Calculated properties

* (101) surface of α-cristobalite SiO2 with 4.9 Q³ silanols/nm², band of the C-C stretch of CH3 bonded to C (the lower in wavenumber of 2 such; 2 modes per cell) at the reacting site after the step O-SiMe3* + [AlMe2(OiPr)]2 → O-Al2Me3(OiPr)2* + SiMe4 (earlier: SiMe3(NMe2) binds at O-H and loses NMe2 as HNMe2), 1.6 nm² cell: r2SCAN+rVV10 (remark: such values missed their lab check in r2SCAN+rVV10; the product may have lower forms) harmonic wavenumber (intensity-weighted mean) 852 cm-1, harmonic wavenumber with D in place of H 738 cm-1
* gas-phase adduct of In(NH2)Cl2 with NH3 preceding protonolysis to In(NH2)2Cl and HCl, singlet: ωB97X-D3(BJ) H-Cl distance (bond that the reaction forms) 3.16 Å, H-Cl Mayer bond order (bond that the reaction forms) 0.00
* diffusion of the pair of substitutional C and a vacancy on Si sites in bulk fluorite CoSi2: RPBE (remark: not checked against measurements) migration barrier 1.31 eV
* beta-Ga2O3 [C2/m], vanadium substituting for Ga, on the Ga site with 4 O neighbours at a mean 1.84 Å, net spin 0 μB at charge +2 and 1 μB at charge +1, in a metastable form at charge +1: hybrid DFT (HSE06) (remark: the host also self-traps holes; such energies were too low in their lab check) vertical emission energy if radiative (hole capture at charge +1) 0.65 eV, vertical photoionization energy (hole release from charge +2) 3.25 eV
* amorphous In-Ga-Zn-O (In:Ga:Zn = 1:3:6), Ga atom (bonded to 5 O; to 4 O without the defect; 3.37 Å from the defect) at interstitial H (charge -1; as H on metal; nearest metals Zn at 1.7 Å, Ga at 1.9 Å, Ga at 2.8 Å, In at 2.8 Å and Zn at 2.9 Å): HSE06 on r2SCAN geometries (remark: such values missed their lab check; a learned potential made the glass; usually not the lowest form at this charge) quadrupole coupling C_Q of ⁷¹Ga 19.6 MHz
* gaseous AsH2(NiPr2)⁻, doublet, anion of: (diisopropylamino)arsine: ωB97X-D3(BJ) (remark: the ion is at best metastable) Hirshfeld charge on the As atom -0.25 e, Hirshfeld charge on each lone H on the central As -0.06 e, Hirshfeld charge on the diisopropylamido ligand -0.63 e, Hirshfeld spin population on the As atom 0.55, Hirshfeld spin population on each lone H on the central As 0.02, Hirshfeld spin population on the diisopropylamido ligand 0.42
* amorphous oxide of In and Ga in the atomic ratio 3:1, O atom (bonded to 4 In; 3.05 Å from the defect) at an O vacancy with one H 2.3 Å away (charge -1; as H on metal; the missing O was bonded to 3 In; the metals nearest to the vacant site are In at 1.3 Å, In at 2.0 Å, In at 2.5 Å, In at 3.7 Å and In at 3.8 Å): DFT (r2SCAN) (remark: such values missed their lab check; a learned potential made the glass; the structure isn't a minimum in HSE06; it may ionize in a larger cell; metals trap two of the electrons, and in HSE06 such forms are almost never as stable as charge +1) quadrupole coupling C_Q of ¹⁷O 2.75 MHz, field-gradient asymmetry η 0.10
* m-HfO2(-111) fluorinated to 18.3 F per nm², reaction Hf(tfac)2* + F* + Htfac(g) → Hf(tfac)3* + HF(g) (tfac = trifluoroacetylacetonate) at a top Hf atom (originally bonded to 6 F; already out on the surface, 6.3 Å from its lattice site), in a rebuilt form of the surface, 1.31 nm² cell: HSE06-D3(BJ)//r2SCAN+rVV10 (remark: not checked against measurements; a state may be metastable; crowded by its periodic images; the surface has many rebuilt forms, and lower ones may exist; the surface is metastable, as it has a lower form) reaction energy of the ligand's uptake 0.60 eV
* diamond-cubic Ge [Fd-3m], O_{i}-N_{Ge} pair, at the measured lattice, charge 0, C1 symmetry, local vibrational mode: the 2nd highest of 4: DFT (r2SCAN) (remark: the cell may be too small) isotope shift of the harmonic wavenumber (¹⁸O in place of ¹⁶O at the defect's O) -1.0 cm-1, isotope shift of the harmonic wavenumber (¹⁵N in place of ¹⁴N at the defect's N) -19.3 cm-1
* cubic AlNb3 [Pm-3n], freestanding nanowire (growth direction [110], diameter 0.92 nm), 28 atoms per repeat, as Al7Nb21: PBEsol on rescaled r2SCAN geometries (remark: not checked against measurements) excess energy over the bulk crystal (0 K) 1.149 eV/atom, excess energy per nominal surface area (0 K) 2.45 J/m²
* initially bare amorphous HfO2 surface with O replaced by 2 F (0.8 per nm²), recoil ejection of Hf from the surface, kick along the outward normal to the Hf atom, which has 5 Hf-O and 1 Hf-F bonds to the surface and lies 1.08 Å below the highest atom, 1.19 nm² cell at 0 K: r2SCAN molecular dynamics (remark: not checked against measurements; may be off, as the trajectory didn't conserve energy well; it passes close to another atom; a learned potential made the glass; from the kinematics of one elastic head-on hit from behind, so not a sputtering threshold) minimum He ion energy to give the threshold recoil 222 eV, minimum Ne ion energy to give the threshold recoil 52.3 eV, minimum Ar ion energy to give the threshold recoil 31.9 eV, minimum Kr ion energy to give the threshold recoil 21.9 eV, minimum Xe ion energy to give the threshold recoil 19.5 eV, minimum electron energy to give the threshold recoil 848 keV
* rock salt MgO, Ni_{Mg}, charge 0, spin 1, about Oh symmetry, nucleus: Mg with 6 O at 2.10 Å, 4.21 Å from the atom with the most spin, mean of 6 alike: DD-PBE0 on HSE06 geometries quadrupole coupling eQVzz/h of ²⁵Mg 0.39 MHz, net spin on the atom (in its Voronoi cell) 0.003 electrons
* bare silicon (001) wafer surface, 2×1 reconstructed, reaction SiH2Cl2(g) → SiHCl2* + H* (dissociative adsorption) at the two atoms of one dimer (bare Si and bare Si), 2.36 nm² cell: rev-vdW-DF2//r2SCAN+rVV10 (remark: not checked against measurements) adsorption energy before reaction (negative if bound) -0.49 eV
* amorphous In-Ga-Zn-O (In:Ga:Zn = 2:1:2), Zn atom (bonded to 4 O; 3.31 Å from the defect) at interstitial H (charge +1; as a hydroxyl; nearest metals Zn at 2.5 Å, Ga at 2.5 Å, Zn at 2.5 Å, In at 2.7 Å and In at 2.7 Å): DFT (r2SCAN) (remark: not checked against measurements; a learned potential made the glass; includes a lasting rearrangement of the glass; without the cell's charged background, about 0.2 eV higher per unit of positive charge; with the core hole its sign may differ) initial-state Zn 1s binding-energy shift (relative to its element's mean in the defect-free film) -0.18 eV, initial-state Zn 1s binding-energy shift (relative to the same atom without the defect) 0.09 eV
* excess Ir atom in BPSG with B:P:Si = 3:2:14, charge +1, Fermi level at mid-gap, mean over cells' lowest sites: r2SCAN+rVV10 on r2SCAN geometries (remark: not checked against measurements; the glass is a bond-switching model) solution energy (against bulk Ir) 5.18 eV, solution energy (against a free Ir atom) -2.39 eV
* amorphous In-Ga-Zn-O (In:Ga:Zn = 1:4:1), H atom (neighbours Ga at 1.54 Å (which has 3 O); nearest O at 2.50 and 2.58 Å) at interstitial H (charge -1; as H on metal; nearest metals Ga at 1.5 Å, Ga at 2.6 Å, Ga at 2.6 Å, In at 2.9 Å and Zn at 3.2 Å): DFT (r2SCAN) (remark: such values missed their lab check, which had only other elements; a learned potential made the glass; usually not the lowest form at this charge; includes a lasting rearrangement of the glass) quadrupole coupling C_Q of ²H 0.079 MHz, field-gradient asymmetry η 0.05
* amorphous Ga-Zn oxide (Ga:Zn = 2:1), O atom (bonded to 3 Ga; to 2 Ga and 1 Zn without the defect; 3.85 Å from the defect) at an O vacancy holding one H (charge -1; as H on metal; the missing O was bonded to 2 Ga and 1 Zn; nearest metals Ga at 1.4 Å, Zn at 1.8 Å, Ga at 2.2 Å, Ga at 3.1 Å and Ga at 3.2 Å): HSE06 on r2SCAN geometries (remark: such values missed their lab check; a learned potential made the glass; metals trap two of the electrons; the sign means little, as η is near 1) quadrupole coupling C_Q of ¹⁷O 4.14 MHz
* cubic ordered Mg0.25Zn0.75Se [P-43m], Zr_{Zn}, an ordered alloy: DD-RSH-CAM emission width at 300 K (hole capture at charge +1) 0.36 eV
* reduced-density amorphous InGaZnO4 (ρ = 5.53 g cm⁻³), O atom (neighbours Zn at 1.89 Å (which has 4 O), In at 2.06 Å (6 O), In at 2.11 Å (6 O)), defect-free, quenched sample 8, 1 eV broadening, energy scale calibrated to ZnO's measured peak: r2SCAN with a full core hole (remark: such values missed their lab check; a learned potential made the glass) onset of the O K-edge absorption (where the cross-section reaches 0.25 Mb) 531.66 eV, centroid of the O K-edge absorption (over 528 to 548 eV) 538.29 eV, peak energy of the O K-edge absorption (1st of 2 peaks) 534.2 eV, peak energy of the O K-edge absorption (2nd of 2 peaks) 538.0 eV
* TiCpCl3 adsorbed on Al-terminated Al3Ti(110) precovered with 17.1 H per nm², 1.4 nm² cell: rev-vdW-DF2 (remark: the layer rearranges into a higher form than its reference, and a lower one may exist; the search may have missed a lower arrangement of the layer) net Bader charge on the adsorbate -1.10 e, work function change on adsorption -0.23 eV, highest harmonic wavenumber of the adsorbate 3164 cm-1
* O vacancy near the SiO2/Al0.25Ga0.75N interface, polar faces of Al0.25Ga0.75N, 1.4 Å into the amorphous SiO2 from interface 1, the metal face, (0001), of Al0.25Ga0.75N against SiO2, total charge +1, reaction: H in the O vacancy → the vacancy + H on a nearby anion: DFT (r2SCAN) (remark: one path at one site in one model; not checked against measurements) forward barrier 2.90 eV
* O vacancy near the interface of SiO2 on a Si0.75Ge0.25(001) layer strained to the Si lattice, 2.0 Å into the amorphous SiO2 from interface 1, total charge 0, reaction: Si-Si + NH3 → Si-NH2 + H-Si: r2SCAN + transition-state theory with a kT/h prefactor (remark: one path at one site in one model; an end point may not be fully relaxed; may include a change elsewhere in the stack; more than one step, with one saddle converged; not checked against measurements) log10 of the zero-point-corrected forward rate per second (at 125 °C) 2.4, log10 of the zero-point-corrected forward rate per second (at 400 °C) 6.9
* Hf0.5Zr0.5O2 (polar orthorhombic Pca2₁) doped with Lu on 6.25% of the cation sublattice and charge-balanced by vacancies on 1.56% of O sites, (001) film at 0% biaxial strain, one quasi-random Hf15Zr15Lu2O63 cell, uniform polarization reversal with oxygen crossing the cation planes, through Pbcm: r2SCAN+rVV10 volume per cation site (at the transition state) 32.98 Å³, calculated band gap (at the transition state) 3.72 eV
* amorphous oxide of In and Ga in the atomic ratio 1:5, Ga atom (bonded to 4 O; to 5 O without the defect; 3.80 Å from the defect) at an O vacancy holding one H (charge +1; as H on metal; the missing O was bonded to 1 In and 2 Ga; nearest metals Ga at 1.7 Å, In at 2.2 Å, Ga at 2.8 Å, Ga at 3.0 Å and Ga at 3.3 Å): DFT (r2SCAN) (remark: such values missed their lab check; a learned potential made the glass; includes a lasting rearrangement of the glass) quadrupole coupling C_Q of ⁷¹Ga 20.1 MHz, field-gradient asymmetry η 0.23
* pristine Mo(110), C atom (bonded to 2 H and 2 C; C-C 1.53 to 1.54 Å) of intact adsorbed BuPO3H2, coverage 0.65 per nm²: PBEsol ΔSCF on r2SCAN+rVV10 geometries (remark: not checked against measurements) core-level C 1s binding-energy shift (relative to C bonded to 2 H and 2 C in gaseous BuPO3H2, 1.52 and 1.53 Å from its heavy neighbours, after adding the adsorbate-free surface's work function) -0.31 eV
* amorphous In-Ga-Zn-O (In:Ga:Zn = 2:3:1), Zn atom (bonded to 5 O; 2.74 Å from the defect) at interstitial H (charge -1; as a hydroxyl; nearest metals Ga at 2.1 Å, Ga at 2.3 Å, In at 2.4 Å, Zn at 2.7 Å and Zn at 3.2 Å): DFT (r2SCAN) (remark: not checked against measurements; a learned potential made the glass; the structure isn't a minimum in HSE06; metals trap two of the electrons, and in HSE06 such forms are almost never as stable as charge +1; without the cell's charged background, about 0.2 eV higher per unit of positive charge; with the core hole its sign may differ) initial-state Zn 1s binding-energy shift (relative to its element's mean in the defect-free film) -0.16 eV, initial-state Zn 1s binding-energy shift (relative to the same atom without the defect) 0.14 eV
* amorphous-phase ZrSiO4, one H2O molecule, at one cell's lowest site, centred 2.28 Å from the nearest atom of the undisturbed glass, closest contact H to O 1.59 Å, at rest: r2SCAN+rVV10 (remark: a learned potential made the glass; bonds of the glass change; for the intact gas, which may also react with the glass) Bader charge of the molecule 0.00 e, longest bond length in the molecule 1.003 Å, largest displacement of an atom of the glass 0.67 Å, strain energy of the glass 0.72 eV
* CH3N(CH)CH2(a) → CH3NCH2(a) + CH(a) at the Al-terminated Ni2Al3(10-11) surface: r2SCAN+rVV10//rev-vdW-DF2 (remark: not checked against measurements) reaction energy (each species adsorbed separately) -1.55 eV
* Cu at the Rh(111)/bilayer graphene coincidence interface, one solute atom per 0.81 nm², matched at 13:16 surface cells, rotated by 13.9°, graphene strained by -1.6% and -1.6%: r2SCAN+rVV10 (remark: not checked against measurements; an idealized interface, with no sites tried inside the graphene; the host has moments that may be an artifact) free-surface segregation energy from a substitutional site in bulk Rh (negative if bound) (solute on the Rh fracture surface) -0.38 eV
* amorphous In-Ga-Zn-O (In:Ga:Zn = 1:3:2), O atom (bonded to 2 In and 2 Zn; 3.82 Å from the defect) at interstitial H (charge +1; as a hydroxyl; nearest metals Ga at 2.4 Å, Ga at 2.5 Å, Ga at 2.5 Å, Zn at 2.6 Å and In at 3.1 Å): LAK on r2SCAN geometries (remark: such values missed their lab check; a learned potential made the glass) quadrupole coupling C_Q of ¹⁷O -1.99 MHz
* the reactant complex of the gas-phase protolysis InF3 + HN(CH3)2 → In(N(CH3)2)F2 + HF, singlet: PW6B95-D3(BJ)//ωB97X-D3(BJ) (remark: not checked against measurements) enthalpy at 298 K relative to the separated reactants -152.9 kJ/mol
* H atom transfer from adsorbed CH2CHNCH2 to the Al-terminated NiAl(100) surface, leaving CH2CHNCH*: rev-vdW-DF2 C-H distance in the transition state (breaking bond) 1.62 Å, magnitude of the transition state's imaginary frequency (rigid slab) 723 cm-1, net Bader charge on the adsorbate in the transition state -2.81 e, zero-point correction to the forward barrier -0.21 eV